Calculated properties

r²SCAN + T-matrix predicts that the Mn$_\text{Si}$ defect in silicon-I (charge +1, 2 unpaired electrons) (remark: not checked against measurements; leaves out scattering by the defect's spin or reorientation) has a lowest-lying phonon scattering resonance frequency, phase-shift derived, sharp or broad of 2.8 THz.

HSE06 (partly with r²SCAN force constants) + T-matrix predicts that Fe on Si's site in 3C-SiC in F-43m (charge -1, 5 unpaired electrons) (remark: not checked against measurements; the defect's scattering is probably a little low; a charged defect's resonance can depend on the cell's size; leaves out scattering by the defect's spin or reorientation) has a lowest-lying phonon scattering resonance frequency, phase-shift derived, sharp or broad of 6.5 THz.

PBEsol (partly with r²SCAN force constants) + T-matrix gives the H$_\text{i}$ defect in zinc-blende gallium phosphide in F$\bar{4}$3m, #216 (charge +1) (remark: not checked against measurements; the defect's scattering is probably a little low; a charged defect's resonance can depend on the cell's size; rough, as an atom is too loosely held to be harmonic) a lowest-lying phonon scattering resonance frequency, phase-shift derived, sharp or broad of 1.6 THz.

PBEsol (partly with r²SCAN force constants) + T-matrix predicts that Co on In's site in zinc-blende InAs in F-43m (charge -1, 3 unpaired electrons) (remark: not checked against measurements; the defect's scattering is probably a little low; a charged defect's resonance can depend on the cell's size; leaves out scattering by the defect's spin or reorientation; the host's gap nearly or wholly closes in this functional) has a lowest-lying phonon scattering resonance frequency, phase-shift derived, sharp or broad of 2.2 THz.

r²SCAN + T-matrix predicts that a vacancy on N's site in beta-Si3N4 in P63/m (2c (on the threefold axis) N site, charge +1) (remark: not checked against measurements; the defect's scattering is probably a little low; a charged defect's resonance can depend on the cell's size; this method makes the pure crystal's conductivity far too high; a lower structure may have been missed; this charge state may not be the stable one) has a lowest-lying phonon scattering resonance frequency, phase-shift derived, sharp or broad of 4.4 THz.

PBEsol (partly with r²SCAN force constants) + T-matrix predicts that Ru on Si's site in zinc-blende GeSi in F-43m (ordered model, neutral) (remark: not checked against measurements; from a small supercell, whose images affect the defect strongly; the real, disordered material conducts heat much less well) has a lowest-lying phonon scattering resonance frequency, phase-shift derived, sharp or broad of 2.0 THz.

r²SCAN + T-matrix predicts that Sb on Al's site in zinc-blende AlP in F-43m (neutral) (remark: not checked against measurements) has a lowest-lying phonon scattering resonance frequency, phase-shift derived, sharp or broad of 1.5 THz.

HSE06 (partly with r²SCAN force constants) + T-matrix predicts that the N$_\text{O}$ defect in monoclinic hafnium oxide in P2$_1$/c, #14 (threefold O site, charge +4, 1 unpaired electron, N relaxed off the site, like an interstitial beside a vacancy) (remark: not checked against measurements; the defect's scattering is probably a little low; a charged defect's resonance can depend on the cell's size; leaves out scattering by the defect's spin or reorientation; the host's anharmonic force constants fit less well than usual) has a lowest-lying phonon scattering resonance frequency, phase-shift derived, sharp or broad of 5.2 THz.

PBEsol (partly with r²SCAN force constants) + T-matrix predicts that the Hf$_\text{Ga}$ defect in ZB gallium arsenide (charge +1) (remark: not checked against measurements; the defect's scattering is probably a little low; a charged defect's resonance can depend on the cell's size; from a small supercell, whose images affect the defect strongly) has a lowest-lying phonon scattering resonance frequency, phase-shift derived, sharp or broad of 1.6 THz.

PBEsol (partly with r²SCAN force constants) + T-matrix gives Br on C's site in C in Fd-3m (charge +1) (remark: not checked against measurements; from a small supercell, whose images affect the defect strongly; the force constants are rough) a lowest-lying phonon scattering resonance frequency, phase-shift derived, sharp or broad of 6.9 THz.

r²SCAN + T-matrix gives the Co$_\text{Mg}$ defect in B1 magnesium oxide (charge +1) (remark: not checked against measurements; the defect's scattering is probably a little low; a charged defect's resonance can depend on the cell's size) a lowest-lying phonon scattering resonance frequency, phase-shift derived, sharp or broad of 14 THz.

r²SCAN + T-matrix gives Co on In's site in ZnInGaO4 in R3m (ordered model, charge +1, 1 unpaired electron) (remark: not checked against measurements; the defect's scattering is probably a little low; a charged defect's resonance can depend on the cell's size; leaves out scattering by the defect's spin or reorientation; the change in the bonds probably reaches beyond the atoms calculated; the real, disordered material conducts heat much less well) a lowest-lying phonon scattering resonance frequency, phase-shift derived, sharp or broad of 2.6 THz.

HSE06 (partly with r²SCAN force constants) + T-matrix predicts that Cu on B's site in c-BN (charge -1, 1 unpaired electron) (remark: not checked against measurements; the defect's scattering is probably a little low; a charged defect's resonance can depend on the cell's size; leaves out scattering by the defect's spin or reorientation; rough, as its electronic state depends on the k-points; the force constants are rough) has a lowest-lying phonon scattering resonance frequency, phase-shift derived, sharp or broad of 4.8 THz.

PBEsol (partly with r²SCAN force constants) + T-matrix gives Au on Ga's site in beta-Ga2O3 in C2/m (octahedral Ga site, neutral) (remark: not checked against measurements) a lowest-lying phonon scattering resonance frequency, phase-shift derived, sharp or broad of 3.0 THz.

PBEsol (partly with r²SCAN force constants) + T-matrix gives Mg on Zr's site in monoclinic ZrO2 in P21/c (charge -2) (remark: not checked against measurements; the defect's scattering is probably a little low; a charged defect's resonance can depend on the cell's size; the host's anharmonic force constants fit less well than usual) a lowest-lying phonon scattering resonance frequency, phase-shift derived, sharp or broad of 5.6 THz.

r²SCAN + T-matrix predicts that interstitial Ti in cubic BAs in F-43m (charge +1, 3 unpaired electrons) (remark: not checked against measurements; leaves out scattering by the defect's spin or reorientation) has a lowest-lying phonon scattering resonance frequency, phase-shift derived, sharp or broad of 6.5 THz.

HSE06 (partly with r²SCAN force constants) + T-matrix gives the Ni$_\text{Sn}$ defect in tetragonal rutile tin dioxide (neutral) (remark: not checked against measurements) a lowest-lying phonon scattering resonance frequency, phase-shift derived, sharp or broad of 4.5 THz.

PBEsol (partly with r²SCAN force constants) + T-matrix predicts that H on N's site in wurtzite AlN in P63mc (neutral, H relaxed off the site, like an interstitial beside a vacancy) (remark: not checked against measurements) has a lowest-lying phonon scattering resonance frequency, phase-shift derived, sharp or broad of 4.8 THz.

r²SCAN + T-matrix predicts that the Ge$_\text{Zn}$ defect in zinc-blende ZnSe (neutral) (remark: not checked against measurements) has a lowest-lying phonon scattering resonance frequency, phase-shift derived, sharp or broad of 1.2 THz.